Calculated properties

compound  symmetry  system  theory  (0/−1) acceptor level above the valence band [eV]  (0/−1) acceptor level below the conduction band [eV]
rhombohedral As4CdGa4Se  No. 160  substitutional Li impurity at the Cd site (Li_Cd)  r2SCAN with HSE06 band edges  0.04  1.07